Computed values

Calculations on Ir₄GeSi₃ (Pmc2₁) with PBEsol yield a crystallographic density Dx of 13.37 g/cm³, an avg. NN distance rNN of 2.428 angstrom, a lattice constant a of 3.286 angstrom, a cell length b of 12.59 angstrom, a c-axis lattice parameter of 5.558 angstrom and an average distance from the Ir site to its 10 nearest neighbors of 2.666 angstrom.
With PBE0@PBE, we obtain for SnSi₅C₆ (P3m1) ([0001] axis strained by +2.4%, remaining dimensions unchanged) a computed lowest direct band-gap energy E_dir of 3.758 eV.